Calculated properties

the reaction CH3CH* → CH3* + CH* on Si-terminated NiSi2(111)
functional: r²SCAN+rVV10//rev-vdW-DF2
remark: the same calculation in rev-vdW-DF2 missed its lab check
activation barrier from the adsorbed reactant: 2.21 eV

decomposition of surface-bound CCHCHCHCHC to surface-bound CCHCHCCHC and hydrogen adatom on Ru(10-11)
functional: optB88-vdW//rev-vdW-DF2
remark: not checked against measurements
reaction energy (each species adsorbed separately): -0.44 eV

V_O defect in amorphous Ga-Zn oxide, Ga/Zn = 1/5, 150-atom model no. 1
functional: HISS + transition-state theory with r²SCAN prefactors
remark: a learned potential made the glass; not checked against measurements
log10 of the defect's diffusivity in cm²/s (charge +2, at 100 °C): -21.8
log10 of the defect's diffusivity in cm²/s (charge +2, at 200 °C): -17.5
log10 of the defect's diffusivity in cm²/s (charge +2, at 300 °C): -14.8
log10 of the defect's diffusivity in cm²/s (charge +2, at 400 °C): -12.8

reaction MoCl$_5$(g) + SiH$_4$(g) → Mo(SiH$_3$)Cl$_4$(g) + HCl(g)
functional: ωB97M-V//ωB97X-D3(BJ) (ωB97X-V for some structures)
Eckart tunneling factor at the highest transition state (100 °C): 1.3
Eckart tunneling factor at the highest transition state (200 °C): 1.2
Eckart tunneling factor at the highest transition state (300 °C): 1.1
Eckart tunneling factor at the highest transition state (400 °C): 1.1

ZB gallium monoarsenide, P replacing Ga, q = +1, 1 unpaired spin, defect density 1e20 cm⁻³, without phonon-carrier scattering
functional: HSE06 (partly with r²SCAN force constants) + T-matrix and Boltzmann transport
remark: the same calculation in r2SCAN missed its lab check on dopants that give free carriers; the defect's scattering is probably a little low; leaves out scattering by the defect's spin or reorientation; from a small supercell, whose images affect the defect strongly
reduction of the lattice thermal conductivity at 300 K: 62 %
added thermal resistivity at 300 K: 36 m K/kW

a free-standing (001) film of 6 cation layers cut from β (C2/m) Ga2O3, indexed on a 12.2 × 3.0 × 5.8 Å cell, bare
functional: r²SCAN+rVV10
remark: not checked against measurements; the k-mesh can miss a band edge
electron affinity (from the bulk band edge, mean of both faces): 6.74 eV

surface-bound Ti(CH$_2$)Cl$_3$ on aluminum-terminated Al$_3$Ti(110)
functional: rev-vdW-DF2
remark: some starts fell apart, so it may be short-lived
longest Ti-Cl bond length within the adsorbate: 2.53 Å

amorphous InGaZnO$_4$ (a-InGaZnO$_4$), Ga atom (bonded to 4 O; 3.34 Å from the defect) at an O vacancy holding two H (charge 0; as two H on metals; the missing O was bonded to 1 Ga and 2 Zn; nearest metals Zn at 1.5 Å, Zn at 2.7 Å, Zn at 2.8 Å, Zn at 3.5 Å and Ga at 3.5 Å)
functional: DFT (r2SCAN)
remark: not checked against measurements; a learned potential made the glass; the structure isn't a minimum in HSE06; includes a lasting rearrangement of the glass; with the core hole its sign may differ
initial-state Ga 1s binding-energy shift (relative to its element's mean in the defect-free film): -0.38 eV
initial-state Ga 1s binding-energy shift (relative to the same atom without the defect): -0.24 eV

In-Ga-Zn oxide (amorphous, 1:4:1 metal atomic ratio), O atom (bonded to 3 Ga; 3.63 Å from the defect) at interstitial H (charge -1; as H on metal; nearest metals Ga at 1.6 Å, Ga at 1.7 Å, Ga at 2.9 Å, Ga at 3.1 Å and Ga at 3.2 Å)
functional: DFT (r2SCAN)
remark: not checked against measurements; a learned potential made the glass; usually not the lowest form at this charge; without the cell's charged background, about 0.2 eV higher per unit of positive charge; with the core hole its sign may differ
initial-state O 1s binding-energy shift (relative to its element's mean in the defect-free film): 0.00 eV
initial-state O 1s binding-energy shift (relative to the same atom without the defect): -0.22 eV

bare ruthenium (0001) substrate compared with a beta-Si$_3$N$_4$ (0001) substrate exposing 6.0 OH and 6.0 NH sites per nm², initial uptake of tricarbonyl(trimethylenemethane)ruthenium after the inhibitor acetic acid (100 Pa; a full layer wherever it stays), p$_{precursor}$ = 10 Pa
functional: transition-state theory on optB88-vdW//r²SCAN+rVV10 (no better than guessing on published processes)
remark: r2SCAN+rVV10 missed its lab check on sticking probabilities; first steps on ideal surfaces, not a film's selectivity; the slab has a lower form; this approach missed its lab check on selectivity; uptake on Ru(0001) is rough; uptake on hydroxylated Si3N4 may be too low
log10 of the uptake rate on Ru(0001) over that on hydroxylated Si3N4 (150 °C): -13.7

CaHg$_3$ (space group P6$_3$/mmc), at the r2SCAN equilibrium geometry
functional: DFT (r2SCAN)
ballistic conductance per area (across the (0001) plane): 0.627 ×10¹⁵ S/m²
ballistic conductance per area (across the (10-10) plane): 0.553 ×10¹⁵ S/m²
ballistic conductance per area (across the (11-20) plane): 0.571 ×10¹⁵ S/m²
ballistic conductance per area (across the (10-11) plane): 0.615 ×10¹⁵ S/m²

hydroxylated α-Al2O3(0001), with 15.3 bridging OH per nm², band of the O-H stretch of hydrogen-bonded OH bonded to two Al (the 2nd highest in wavenumber of 3 such; one mode per cell) at the reacting site after the step O-H* + SiMe3Cl → O-SiMe3* + HCl, 1.4 nm² cell
functional: HSE06-D3(BJ)
remark: such values missed their lab check in r2SCAN+rVV10; the product may have lower forms
harmonic wavenumber: 3845 cm-1

gaseous Ni(CO)2(SMe2), name: dicarbonyl(dimethyl sulfide)nickel
functional: B2GP-PLYP-D3(BJ)//ωB97X-D3(BJ)
remark: not checked against measurements; the double hybrid and the other functionals disagree; spin-contaminated; more diffuse functions might bind the anion more
adiabatic electron affinity: -1.60 eV
anion vertical detachment energy: -1.52 eV

reaction between surface-bound IrCl₃ and SiCl₃ yielding IrCl₂ and SiCl₄ adsorbates on the Si-terminated (011) face of IrSi (axes chosen so that b < a < c)
functional: r²SCAN+rVV10//rev-vdW-DF2
remark: this method puts whole depositions too far uphill; a bond is so stretched that an adsorbate may be little more than its pieces
reaction energy (each species adsorbed separately): 0.86 eV

Ti$_2$AlC (space group P6$_3$/mmc), Ag diffusing by the vacancy mechanism, Al-site substitutional–vacancy pair, vacancy also on the Al site
functional: PBEsol on r²SCAN geometries
remark: the same calculation in r2SCAN missed its lab check
activation energy of diffusion at a fixed vacancy concentration: 0.74 eV

germanium (space group Fd-3m), bismuth replacing germanium at the intrinsic stacking fault on the (111) plane, defect charge 0, associated charge carrier included, high-doping limit
functional: HSE06 on r²SCAN geometries (VASP)
remark: not checked against measurements; the cell has little or no gap
segregation energy (on the site nearest the fault plane, negative if bound): -0.106 eV

aqueous cleavage of the Si-C bond of Si(OH)3-C≡CH (a cluster model of a low-k film, as made or after a plasma) by HF2⁻, plus 3 explicit H2O, etchant conc. 1 M, proceeding associatively on a path other than the lowest found
functional: ωB97M-V/SMD//B3LYP-D4
remark: this method missed its lab check
Gibbs energy barrier at 25 °C (largest rise from the reactants or any minimum reached first): 59.7 kJ/mol

surface-bound NH on silicon-terminated Mo$_5$Si$_3$(110)
functional: rev-vdW-DF2
shortest bond from adsorbate N to surface Si: 1.81 Å
shortest bond from adsorbate N to surface Mo: 2.13 Å
N-H bond length within the adsorbate: 1.02 Å

gas-phase dissociative ionization e⁻ + FeCpEt(CO) → FeEt(CO)⁺ (rearranged) + Cp + 2 e⁻
functional: B2GP-PLYP-D3(BJ)//ωB97X-D3(BJ)
remark: not checked against measurements; a ground state's spin is unsure
thermochemical threshold energy at 0 K: 10.89 eV

α-quartz silicon(IV) oxide (space group P3$_2$21), pair made of the O self-interstitial and P replacing Si, charge state 0, total spin 1/2, approximate point group C2
functional: PBEsol on HSE06 geometries
net spin on all the O atoms: 1.02 electrons
net spin on all the P atoms: -0.02 electrons
net spin on all the Si atoms: 0.00 electrons

CaF2-type cobalt disilicide, Ta replacing Co
functional: DFT (r2SCAN)
remark: not checked against measurements
lowest principal value of the elastic dipole (positive if it expands the crystal): 4.4 eV
middle principal value of the elastic dipole (positive if it expands the crystal): 21.9 eV
highest principal value of the elastic dipole (positive if it expands the crystal): 21.9 eV

BMe3 adsorbed on bare NiAl(110), coverage 1.08 per nm², intact
functional: r²SCAN+rVV10
deformation energy of the surface: 0.00 eV
deformation energy of the adsorbate: 0.00 eV
interaction energy of the deformed adsorbate and surface: -0.36 eV
nonlocal dispersion term of the adsorption energy: -0.26 eV

a-Si$_3$N$_4$ surface bearing 4.3 NH$_2$ groups and 4.3 NH groups per nm², methylsilane adsorbed, simulation cell cross-section 1.16 nm²
functional: r²SCAN+rVV10
remark: one patch of a glass that a learned potential made; the slab has a lower form
change in the cell's dipole moment on adsorption (positive if its positive end points outward): -0.09 e Å
zero-point correction to the adsorption energy: 0.04 eV
harmonic entropy of adsorption (250 °C, 1 bar): -143 J/(mol K)

CH3CH2SH on pristine GaN(10-10), adsorbed as the whole molecule, 1.01 per square nanometre
functional: r²SCAN+rVV10
remark: at best metastable, as a reacted form is lower in r2SCAN+rVV10
deformation energy of the surface: 0.15 eV
deformation energy of the adsorbate: 0.04 eV
interaction energy of the deformed adsorbate and surface: -1.50 eV
nonlocal dispersion term of the adsorption energy: -0.29 eV